First-principles data

4-layer MoS2 film with an AbA/BcB/AbA/BaB stacking sequence, sites lettered from the bottom, anions in capitals by optB86b-vdW (remark: not checked against measurements) → computed Eg 1.01 eV